Simulation summary

Q: What does dielectric-dependent PBE0 give for amorphous Ga0.9B0.1O1.5 on GaN (remark: a learned potential made the glass)?
A: The calculated energy gap of the insulator is 5.128 eV.

Q: What does r2SCAN+rVV10 give for Nb6C5 (110)/Bi2Se3 (0001)?
A: The minimum interfacial distance is 2.40 Å and the interface dipole potential is -1.71 eV.

Q: What does HSE06+SOC give for the interface of GaAs1−xPx (x = 0.1875) with InxAl1−xP (x = 0.5625), pseudomorphic on GaAs(001)?
A: The conduction band offset of In0.5625Al0.4375P with respect to GaAs0.8125P0.1875 is 0.121 eV, the valence band offset of GaAs0.8125P0.1875 with respect to In0.5625Al0.4375P is 0.623 eV, the calculated band gap Eg of GaAs0.8125P0.1875 is 1.459 eV and the calculated band gap Eg of In0.5625Al0.4375P is 2.203 eV.

Task: estimate the r2SCAN with HSE06 band edges result for the ErSi/Si (001) contact, with Te segregated at the interface (remark: this method failed its lab check; 4f levels left out).
Answer: electron injection barrier 0.35 eV and hole injection barrier 0.77 eV

Q: What does r2SCAN meta-GGA give for crystalline CrNb on amorphous ZrO2, with 7 interfacial O atoms per nm² (remark: a learned potential made the glass; this method failed its lab check)?
A: The effective work function is 4.050 eV.

Task: estimate the HSE06+SOC result for the interface of Si0.84375Ge0.0625Sn0.09375 with Si, pseudomorphic on Si(001).
Answer: conduction band offset of Si with respect to Si0.84375Ge0.0625Sn0.09375 0.022 eV, valence band offset of Si0.84375Ge0.0625Sn0.09375 with respect to Si 0.455 eV, calculated band gap Eg of Si0.84375Ge0.0625Sn0.09375 0.645 eV and calculated band gap Eg of Si 1.123 eV

Task: estimate the r2SCAN with HSE06 band edges result for the TiCu2Al/β-Ga2O3 (001) contact (remark: this method failed its lab check).
Answer: electron injection barrier -0.09 eV and hole injection barrier 4.28 eV

Task: estimate the r2SCAN+rVV10 result for the Cu3Au (111)/single-layer phosphorene contact.
Answer: unrelaxed work of adhesion 1.200 J m⁻², interlayer distance 2.338 Å, work function Φ of the contact 4.990 eV and vacuum level shift on adding the 2D layer -0.399 eV

Q: What does r2SCAN+rVV10 give for P42/mnm MoO2(001) on I4/mmm Ca4Sb2O(001)?
A: The minimum interfacial distance is 2.31 Å and the interface dipole potential is 0.16 eV.

Task: estimate the r2SCAN meta-GGA result for crystalline AuTi on amorphous Al2O3 (remark: a learned potential made the glass; this method failed its lab check).
Answer: effective work function 4.005 eV

Task: estimate the r2SCAN+rVV10 with HSE06 band edges result for Sb2AsS2 (20-1) covered by TiAl (110) (remark: this method failed a lab check: a barrier's change between two metals on one substrate).
Answer: electron injection barrier 0.38 eV and hole injection barrier 0.22 eV

Task: estimate the HSE06 hybrid DFT result for hydrogen interstitial defect at the junction of C49-TiSi2(010) with silicon (001) (sheet concentration of 1.69×10¹⁴ atoms/cm²) (remark: another sort of site lies lower; an idealized interface; the same calculation in r2SCAN failed its lab check).
Answer: barrier height for electrons (ΦB,n) 0.58 eV and hole barrier height 0.57 eV

Task: estimate the HSE06 hybrid DFT result for I-42d AgAlSe2(110) on I-42d MgGeP2(110) (remark: not checked against measurements).
Answer: valence band offset of AgAlSe2 with respect to MgGeP2 -0.28 eV and conduction band offset of AgAlSe2 with respect to MgGeP2 -0.05 eV

Q: What does r2SCAN+rVV10 give for cubic BN (110)/MgSiN2 (010)?
A: The work of separation is 0.93 J m⁻², the minimum interfacial distance is 1.46 Å and the interface dipole potential is 1.35 eV.

Task: estimate the r2SCAN with HSE06 band edges result for PtTi on amorphous HfO2 (remark: a learned potential made the glass; doubtful).
Answer: hole injection barrier 4.095 eV

Q: What does r2SCAN+rVV10 give for AlInP2 (100) [zincblende (110)]/GdInO3 (11-20)?
A: The work of separation is 1.50 J m⁻², the minimum interfacial distance is 1.78 Å and the interface dipole potential is 1.59 eV.

Task: estimate the r2SCAN+rVV10 with HSE06 band edges result for the SrCu2O2 (100)/SnNb2O6 (100) interface.
Answer: valence band offset of SrCu2O2 with respect to SnNb2O6 0.73 eV and conduction band offset of SrCu2O2 with respect to SnNb2O6 1.34 eV

Q: What does r2SCAN+rVV10 with HSE06 band edges give for the Zr2N2S (0001)/V2MoO8 (010) interface?
A: The valence band offset of Zr2N2S with respect to V2MoO8 is 1.64 eV and the conduction band offset of Zr2N2S with respect to V2MoO8 is 1.13 eV.

Task: estimate the r2SCAN+rVV10 result for CuPd(110) on LiNbO3(11−20) (lithium niobate structure).
Answer: interfacial distance 1.81 Å

Q: What does r2SCAN+rVV10 with HSE06 band edges give for MoTeSe on PtTeSe?
A: The conduction band offset of MoTeSe with respect to PtTeSe is 0.289 eV.

Q: What does r2SCAN with HSE06 band edges give for Cu on Si(001)?
A: The electron injection barrier is 0.50 eV and the hole injection barrier is 0.62 eV.
As measured, Cu on Si has a Schottky barrier for electrons of 0.58 eV (film, n-type, epitaxial metal layer) and a Schottky barrier for holes of 0.46 eV ((111) face, p-type, substrate heated during deposition, I-V).

Task: estimate the r2SCAN+rVV10 with dielectric-dependent hybrid r2SCAN band edges result for I-42d ZnGeAs2(110) on I-42d MgSiAs2(110) (remark: not checked against measurements).
Answer: valence band offset of ZnGeAs2 with respect to MgSiAs2 0.74 eV and conduction band offset of ZnGeAs2 with respect to MgSiAs2 -0.26 eV

Task: estimate the r2SCAN+rVV10 result for cubic La2O3 (110)/SiC2N4 (110).
Answer: minimum interfacial distance 1.57 Å

Q: What does r2SCAN with HSE06 band edges give for Ir2Si on c-BN(110) (remark: this method failed its lab check)?
A: The electron injection barrier is 3.06 eV and the hole injection barrier is 2.72 eV.